hexagonal tungsten carbide (P6̄m2), interstitial He diffusion; PBEsol on rescaled r²SCAN geometries (remark: not checked against measurements); migration barrier for diffusion along [001] (without zero-point energy) 1.00 eV; migration barrier for diffusion along [001] (with zero-point energy from r2SCAN) 0.99 eV